Calculated properties

compound & space group & system & theory & largest ratio of power factor to scattering time at 300 K [×10¹⁰ W/(m K² s)] & largest ratio of power factor to scattering time at 600 K [×10¹⁰ W/(m K² s)] & largest ratio of power factor to scattering time at 900 K [×10¹⁰ W/(m K² s)] \\
\hline
BaYCuSeS$_{2}$ & Cmcm & p-type transport & HSE06 + SOC & 7.7 & 20 & 31 \\